Computed values

VSi₂ (P6₂22), He at an interstitial site (Heᵢ), He at its preferred site, with 1 V and 2 Si in its coordination shell by DFT-r2SCAN => d_min(He-V) 1.70 Å, d_min(He-Si) 1.89 Å, separation of the helium atom from the closest ideal He-neighboring silicon lattice site 1.43 Å